DFT results

Task: estimate the revTPSS result for Ti2HgI2Br2 (C2/m) (remark: doubtful: it includes the strain energy of another functional's geometry).
Answer: E_mix (ref. Ti2HgBr4 and Ti2HgI4, both C2/m) 7.407 meV/atom